Calculated properties

r2SCAN predicts that Na₄LiCe₃S₈ (#166) has a Fermi-level density of states of 0.86 per eV per atom. r2SCAN predicts that SrRuAl₁₁ (#12) has a Fermi-level density of states of 0.38 per eV per atom. r2SCAN gives SrFeTa2N4 (Cmcm) a Fermi-level density of states of 0.13 per eV per atom. r2SCAN gives YCoZn (#62) a Fermi-level density of states of 0.67 per eV per atom. r2SCAN predicts that CaYCu₂ (#225) has a Fermi-level density of states of 0.71 per eV per atom. r2SCAN gives ScPdPtGa (F-43m) a Fermi-level density of states of 0.45 per eV per atom. r2SCAN predicts that Au₈Zn₂Al₃ (#65) has a Fermi-level density of states of 0.28 per eV per atom. r2SCAN gives CaIrGe (#14) a Fermi-level density of states of 0.31 per eV per atom. r2SCAN predicts that MnPt4 (C2/m) has a Fermi-level density of states of 0.82 per eV per atom. r2SCAN gives La₃Ni₂Zn (#14) a Fermi-level density of states of 0.74 per eV per atom. r2SCAN gives Sr2Pd3In (R-3m) a Fermi-level density of states of 0.43 per eV per atom. r2SCAN gives RhCu (#59) a Fermi-level density of states of 1.03 per eV per atom.